{"formula": "the reaction Al(C2H5)2I* → Al(C2H5)2* + I* on Al/Cu-terminated θ-CuAl2(101)", "xc": "harmonic transition-state theory on RPBE//rev-vdW-DF2", "remark": "a bond is so stretched that an adsorbate may be little more than its pieces; no saddle was found on the path", "decadic logarithm of the forward rate coefficient in s⁻¹ at 200 °C": 13.0, "decadic logarithm of the forward rate coefficient in s⁻¹ at 300 °C": 13.1, "decadic logarithm of the forward rate coefficient in s⁻¹ at 400 °C": 13.1}